Simulation summary

At the DFT (r2SCAN) level, Al₂Ni [Pnma] shows a magnetic moment per atom of 0.00 μB/atom.
At the DFT (r2SCAN) level, Li2Ca2Ta3O10 [I4/mmm] shows a magnetic moment per atom of 0.00 μB/atom.
At the r²SCAN+U level, AgNiFeF6 [P42nm] shows a magnetic moment per atom of 0.33 μB/atom.
At the HSEsol level, KSbSe₂ [C2/c] shows a magnetic moment per atom of 0.00 μB/atom.
At the r²SCAN+rVV10 level, Ag₃InTe₄Tl₂ [P2₁/m] shows a magnetic moment per atom of 0.00 μB/atom.
At the r²SCAN+rVV10 level, Ge₂SSe [R3m] shows a magnetic moment per atom of 0.00 μB/atom.
According to DFT-PBE, La3Os2O10 [C2/m] has a magnetic moment per atom of 0.00 μB/atom.
According to DFT (r2SCAN), Na₂S₅Si₂ [Cmcm] has a magnetic moment per atom of 0.00 μB/atom.
At the DFT (r2SCAN) level, AlC₂LiN₄ [Pbcn] shows a magnetic moment per atom of 0.00 μB/atom.
At the r²SCAN+rVV10 level, Cl₂F₂O₂ [P1] shows a magnetic moment per atom of 0.00 μB/atom.
At the r²SCAN+U level, KLuO₆Ti₂ [R-3] shows a magnetic moment per atom of 0.00 μB/atom.
According to DFT (r2SCAN), FeGa₈Ti₂ [P4/mmm] has a magnetic moment per atom of 0.00 μB/atom.
At the HSEsol level, RbAg2As [I41/amd] shows a magnetic moment per atom of 0.00 μB/atom.
According to hybrid DFT (HSE06), CdF₆Pb₂ [P-3m1] has a magnetic moment per atom of 0.00 μB/atom.
At the DFT (r2SCAN) level, omega-Zr [P6/mmm] shows a magnetic moment per atom of 0.00 μB/atom.
At the DFT-PBE level, CoCs₄O₄ [I-4] shows a magnetic moment per atom of 0.00 μB/atom.